Calculated properties

Compound; Method; Remark; Atomic adsorption energy at the ascending step edge, relative to the free atom (negative if bound) [eV]
isolated Cu adatom at an Ta-alloyed B-type step edge on Cu(111) (Ta in alternate edge sites); RPBE; "the same calculation in r2SCAN+rVV10 missed its lab check on metal adatoms; the adatom is metastable, as it's lower once it enters or rearranges the surface; the added element's arrangement is assumed"; -3.056